Calculated properties

Task: estimate the DFT-r2SCAN result for NbAu4Zn (P4/mmm).
Answer: plasma frequency 6.59 eV, Fermi velocity v<sub>F</sub> (rms) 7.69 ×10⁵ m/s, bulk resistivity × electron mean free path 9.61 ×10⁻¹⁶ Ω m², smallest principal plasma frequency 5.08 eV, Drude plasma energy (maximum over directions) 7.23 eV and ρ<sub>0λ</sub> along the best axis 8.17 ×10⁻¹⁶ Ω m²

Task: estimate the DFT-r2SCAN result for Ge<sub>8</sub>La<sub>3</sub>Pd<sub>3</sub> (C2/m).
Answer: plasma frequency 3.12 eV, Fermi velocity v<sub>F</sub> (rms) 4.72 ×10⁵ m/s, bulk resistivity × electron mean free path 25.6 ×10⁻¹⁶ Ω m², smallest principal plasma frequency 2.50 eV, Drude plasma energy (maximum over directions) 3.75 eV and ρ<sub>0λ</sub> along the best axis 19.1 ×10⁻¹⁶ Ω m²

Q: What does DFT-r2SCAN give for Sc3MnB7 (Cmcm)?
A: The plasma frequency is 2.08 eV, the Fermi velocity v<sub>F</sub> (rms) is 2.30 ×10⁵ m/s, the bulk resistivity × electron mean free path is 29.6 ×10⁻¹⁶ Ω m², the smallest principal plasma frequency is 1.54 eV, the Drude plasma energy (maximum over directions) is 2.46 eV and the ρ<sub>0λ</sub> along the best axis is 23.5 ×10⁻¹⁶ Ω m².

Q: What does DFT-r2SCAN give for CoNiS<sub>4</sub> (P2<sub>1</sub>/c)?
A: The plasma frequency is 1.94 eV, the Fermi velocity v<sub>F</sub> (rms) is 3.65 ×10⁵ m/s, the bulk resistivity × electron mean free path is 51.5 ×10⁻¹⁶ Ω m², the smallest principal plasma frequency is 1.72 eV, the Drude plasma energy (maximum over directions) is 2.12 eV and the ρ<sub>0λ</sub> along the best axis is 42.6 ×10⁻¹⁶ Ω m².

Task: estimate the DFT-r2SCAN result for FeGa<sub>2</sub>Ni<sub>3</sub> (P-3m1).
Answer: plasma frequency 3.84 eV, Fermi velocity v<sub>F</sub> (rms) 3.38 ×10⁵ m/s, bulk resistivity × electron mean free path 12.8 ×10⁻¹⁶ Ω m², smallest principal plasma frequency 3.01 eV, Drude plasma energy (maximum over directions) 4.19 eV and ρ<sub>0λ</sub> along the best axis 11.4 ×10⁻¹⁶ Ω m²

Task: estimate the DFT-r2SCAN result for CaPtSi (P2<sub>1</sub>3).
Answer: plasma frequency 2.85 eV, Fermi velocity v<sub>F</sub> (rms) 6.15 ×10⁵ m/s and bulk resistivity × electron mean free path 37.7 ×10⁻¹⁶ Ω m²

Q: What does DFT-r2SCAN give for P<sub>2</sub>RhTi<sub>6</sub> (P-62m)?
A: The plasma frequency is 3.17 eV, the Fermi velocity v<sub>F</sub> (rms) is 2.53 ×10⁵ m/s, the bulk resistivity × electron mean free path is 13.1 ×10⁻¹⁶ Ω m², the smallest principal plasma frequency is 2.34 eV, the Drude plasma energy (maximum over directions) is 4.38 eV and the ρ<sub>0λ</sub> along the best axis is 7.15 ×10⁻¹⁶ Ω m².

Q: What does DFT-r2SCAN give for MnTa<sub>2</sub>W (Pmma)?
A: The plasma frequency is 5.54 eV, the Fermi velocity v<sub>F</sub> (rms) is 5.92 ×10⁵ m/s, the bulk resistivity × electron mean free path is 10.2 ×10⁻¹⁶ Ω m², the smallest principal plasma frequency is 4.88 eV, the Drude plasma energy (maximum over directions) is 6.16 eV and the ρ<sub>0λ</sub> along the best axis is 8.48 ×10⁻¹⁶ Ω m².